DFT results

OFR2 gives CoPd₂PtSe₆ (#148) a density of states within about 0.4 eV of the Fermi level of 0.553 states/eV per atom and an energy of mixing from CoPd3Se6 and CoPt3Se6 in the R-3 structure of 25.58 meV/atom.
WC gives Zr6B2CS3 (C2/m) a density of states within about 0.4 eV of the Fermi level of 0.346 states/eV per atom.
DFT-PBEsol gives MgMn₂Pd₅ (#139) a density of states within about 0.4 eV of the Fermi level of 0.480 states/eV per atom and a largest spin moment on one atom of 3.710 μB.
DFT-r2SCAN predicts that neutral V_Ga (site 5 of 6) in Ga₆N₂PAs₃ (#1) (periodic cell with 24 atoms) has a density of states within about 0.4 eV of the Fermi level of 0.231 states/eV per atom.
DFT-HSE06 predicts that W_Zr (next to 4 Au, 4 In and 4 Zr) in Zr₃Au₂In (#123) (substituted fraction x = 1/12) has a density of states within about 0.4 eV of the Fermi level of 0.708 states/eV per atom.
DFT-r2SCAN gives Sc_In (site 2 of 2) in La₉In₃O₂ (#164) (substituted fraction x = 1/6) a density of states within about 0.4 eV of the Fermi level of 0.958 states/eV per atom.
rVV10 predicts that Br substituting for S in AsS (C2/m) (1 in 24) has a density of states within about 0.4 eV of the Fermi level of 0.174 states/eV per atom.
r²SCAN+SOC predicts that Cs2PdCuCl6 (I4/mmm) has a density of states within about 0.4 eV of the Fermi level of 0.262 states/eV per atom.
DFT-r2SCAN predicts that Mn_Fe (site 1 of 3) in Fe₃Co₂Ni₃ (#156) (16.7% Mn-doped) has a density of states within about 0.4 eV of the Fermi level of 0.906 states/eV per atom, a spin polarisation near the Fermi level of -69.00 %, a net spin moment of the cell of 29.27 μB and a largest spin moment on one atom of 3.452 μB.
DFT-r2SCAN predicts that Zn_Ni (5-fold site) in Sr₂MnNi₃Ge₄ (#21) (substituted fraction x = 1/9) has a density of states within about 0.4 eV of the Fermi level of 0.536 states/eV per atom, a spin polarisation near the Fermi level of 2.96 %, a net spin moment of the cell of 9.998 μB and a largest spin moment on one atom of 3.755 μB.
DFT-PBEsol gives MnCo₇ (#225) a density of states within about 0.4 eV of the Fermi level of 1.446 states/eV per atom, a spin polarisation near the Fermi level of -13.91 % and a largest spin moment on one atom of 1.918 μB.
SCAN+rVV10 predicts that ScV3B8 (P6/mmm) has a density of states within about 0.4 eV of the Fermi level of 0.296 states/eV per atom.